Computed values

Task: estimate the HSE06+D3 result for cubic Cs₂CaSnF₆ (space group #225).
Answer: theoretical band gap Eg 5.3 eV

Q: What does TASK give for triclinic CeHf₇O₁₆ (space group #1)?
A: The theoretical band gap Eg is 2.5 eV.

Q: What does DFT (r2SCAN) give for monoclinic Li₂TiO₂ (space group #11)?
A: The theoretical band gap Eg is 0.4 eV.

Q: What does hybrid DFT (HSE06) give for monoclinic Tl₂BeSiS₄ (space group #5)?
A: The theoretical band gap Eg is 3.1 eV.

Q: What does hybrid DFT (HSE06) give for hexagonal Na₂BaNb₄O₈ (space group #194)?
A: The theoretical band gap Eg is 1.6 eV.

Q: What does hybrid DFT (HSE06) give for trigonal InTeI (space group #156)?
A: The theoretical band gap Eg is 1.8 eV.

Q: What does hybrid DFT (HSE06) give for tetragonal Ba₂HfO₄ (space group #139)?
A: The theoretical band gap Eg is 4.9 eV.

Task: estimate the G0W0 with spin-orbit coupling result for orthorhombic sodium zinc antimonide (space group #61).
Answer: theoretical band gap Eg 0.7 eV

Q: What does hybrid DFT (HSE06) give for triclinic SrLaTiTaO₄N₂ (space group #1)?
A: The theoretical band gap Eg is 2.4 eV.

Q: What does G0W0 with spin-orbit coupling give for Bi2Sn2S5 (space group P-3m1)?
A: The theoretical band gap Eg is 0.4 eV.

Task: estimate the hybrid DFT (HSE06) result for Cu2GeO3 (space group C2/m).
Answer: theoretical band gap Eg 1.5 eV

Q: What does hybrid DFT (HSE06) give for CsRbCdSnTe4 (space group P-42c)?
A: The theoretical band gap Eg is 1.6 eV.

Q: What does hybrid DFT (HSE06) give for tetragonal Ge₄SiO₄TeSe₅ (space group #81)?
A: The theoretical band gap Eg is 2.9 eV.

Task: estimate the hybrid DFT (HSE06) result for tetragonal ordered Hf₀.₅Ti₀.₅O₂ (space group #141).
Answer: theoretical band gap Eg 5.3 eV
Experimentally, Hf0.5Ti0.5O2 (orthorhombic, Pbcn) has an optical gap of 3.42 eV (film, as deposited, indirect allowed transition, XPS Hf:Ti 0.48:0.52, optical absorption).

Q: What does hybrid DFT (HSE06) give for tetragonal Fe₂VAl (space group #123)?
A: The theoretical band gap Eg is 0.0 eV.

Task: estimate the hybrid DFT (HSE06) result for Hg3MoO4 (space group C2/c).
Answer: theoretical band gap Eg 1.1 eV